DFT results

We ran r²SCAN+rVV10 with HSE06 band edges on Rh(001) on SiC(10−10) (4H structure) and found that its Schottky barrier to the conduction band is 1.85 eV.
We ran r²SCAN+rVV10 on Fm3̄m silver(111) grown on P6₃/mmc barium nickelate (101̄0) (remark: this method failed a lab check: work of separation) and found that its ideal work of separation (W_sep) is 0.56 J/m2.
When the AlGaN₂(0001̄)–titanium nitride interface is calculated with r2SCAN, the interfacial energy is 1.18 J/m2.
When Cmcm calcium sulfate (001) grown on Fm3̄m calcium fluoride (111) is calculated with r²SCAN+rVV10, the ideal work of separation (W_sep) is 0.62 J/m2, the shortest interfacial contact distance is 2.13 Å and the interfacial dipole energy is 0.02 eV.
We ran r²SCAN+rVV10 on Pm3̄m HoHg(100) grown on I4₁/amd dimolybdenum nitride (100) and found that its ideal work of separation (W_sep) is 3.21 J/m2, its shortest interfacial contact distance is 2.29 Å and its contact potential difference Φ(HoHg) − Φ(Mo₂N) is -0.62 eV.
We ran r²SCAN with HSE06 band edges on AuPb3 on β-Ga2O3(100) (remark: this method failed its lab check) and found that its Schottky barrier to the conduction band is 0.36 eV and its Schottky barrier to the valence band is 3.82 eV.
When Fd-3m ScNi2(110) on Pm-3m LaAlO3(110) is calculated with r²SCAN+rVV10 (remark: this method failed a lab check: work of separation), the ideal work of separation (W_sep) is 1.89 J/m2.
When a-Al₂O₃ covered by Mo₃Os is calculated with r2SCAN (remark: a learned potential made the glass; this method failed a lab check: effective work function on HfO₂), the WF_eff is 3.920 eV.
When Cmc2₁ molybdenum diphosphide (010) grown on Fm3̄m sodium fluoride (100) is calculated with r²SCAN+rVV10 (remark: this method failed a lab check: work of separation), the ideal work of separation (W_sep) is 0.24 J/m2.
We ran r²SCAN+rVV10 on platinum(111) in contact with TiO2-terminated cubic perovskite-structured strontium titanate (001) and found that its interfacial spacing d is 2.24 Å.
We ran r2SCAN on the 4H-SiC(0001)–VPt₃ interface and found that its interfacial energy is 0.71 J/m2.
We ran r2SCAN on Be_Ga at the Pt(311)/GaN(101̄0) interface (2.02·10¹⁴ at./cm²) (remark: an idealized interface; this method failed its lab check on Si and Ge) and found that its Schottky barrier height for electrons, φBn is 1.46 eV and its hole barrier height is 0.90 eV.